DFT results

Compound & Space group & System & Method & Remark & Result \\
\hline
MgV2O6 & C2/m & (010) surface, 3.5 Å film & HSEsol & - & E_vac − E_CBM 4.52 eV \\
α-Si3N4 & - & C substituting for N (C_{N}) (site 4 of 4), 1-in-16 replacement & DFT-PBEsol & - & total magnetic moment per cell 1 μ_B; maximum local spin moment 0.382 μ_B \\
SrAlSi & P-6m2, No. 187 & Bi substituting for Si (Bi_{Si}), 1-in-8 replacement & DFT (r2SCAN) & - & unit-cell parameter a 4.304 Å; c-axis length 4.778 Å; average distance from the dopant site to its 3 nearest neighbors 2.697 Å; per-atom volume change ΔV/V_0 2.535 % \\
Ag2Ti2SiGe & Pmn21, No. 31 & - & PET-OMat-S (machine-learned potential) & - & formation energy per atom -0.27 eV per atom \\
PtS2 & - & neutral S vacancy (V_{S}) in a sheet, biaxial strain ε_∥ = +2%, cell size 36 atoms & DFT-PBE & doubtful & valence band maximum below the vacuum level 5.69 eV \\
SrMnSbF & P4/nmm, No. 129 & - & DFT-PBEsol & - & calculated maximum gap around the Fermi energy 0.329 eV; calculated energy gap between occupied and unoccupied states 0.329 eV \\
SnGe & P3m1, No. 156 & neutral Sn vacancy (V_{Sn}) (next to 4 Ge), supercell of 32 atoms & DFT-PBEsol & - & density of states N(E) averaged over approximately E_F ± 0.4 eV 0.272 states/eV per atom \\
LaCuAl3 & I4mm, No. 107 & (100) facet, slab thickness = 10.6 Å & WC & - & WF 3.94 eV \\
In2AlAs2Sb & P3m1 & (11-20) surface, 4.3 Å film & DFT-PBE & - & E_vac − E_CBM 3.62 eV \\
siderite (FeCO3) & - & N substituting for O (N_{O}), 16.7% N substitution & DFT-PBEsol & doubtful & density of states N(E) averaged over approximately E_F ± 0.4 eV 0.584 states/eV per atom; spin polarization near E_F -64.58 % \\
AlCl3 & - & Si substituting for Al (Si_{Al}) in a sheet, 1-in-8 replacement & DFT (LDA) & - & valence band maximum below the vacuum level 5.46 eV \\
W3S5Te & Cm, No. 8 & - & PBE+D3(BJ) & - & calculated smallest direct gap 1.212 eV \\